DFT results

Calculations on oxygen vacancy in amorphous In–Zn–O (In:Zn = 1:2) (EF at the CBM, referenced to ½O2) with HSE06 (relaxed in HSE06) (remark: a learned potential made the glass; not checked against measurements; some of its traps are shallow in r2SCAN, and may ionise in a larger cell) yield a standard deviation of the site-dependent formation energy for the charge state q = 0 of 0.33 eV.